Computed values

| Crystal | System | Theory | Remark | Segregation energy from the tenth atomic layer to the second atomic layer (negative if favourable) [eV] | Segregation energy from the tenth atomic layer to the fourth atomic layer (negative if favourable) [eV] | Segregation energy from the tenth atomic layer to the sixth atomic layer (negative if favourable) [eV] | Segregation energy from the tenth atomic layer to the eighth atomic layer (negative if favourable) [eV] |
|---|---|---|---|---|---|---|---|
| H-covered InP(001)-2×2 | neutral Cd atom on In's site, one H on each dimer, 1.39 nm² cell | r2SCAN+rVV10 | this method missed its lab check | -0.34 | -0.29 | -0.04 | -0.04 |